First-principles data

crystal	symmetry	system	theory	ionization energy [eV]
chalcopyrite BeSnAs<sub>2</sub>	-	(1 1 0) surface, 11.9 Å film	PBEsol+D3(BJ)	4.91
In<sub>2</sub>GaSb<sub>2</sub>As	#44	(1 0 0) surface, 8.8 Å film	PBE	4.58